Calculated properties

According to HSE06 at r²SCAN's lattice, the titanium-hydrogen pair (Ti_Si–H_i) in 4H-SiC [P6_3mc] (4H, q = +1, Cs symmetry) has a H–C bond length at the defect of 1.084 Å.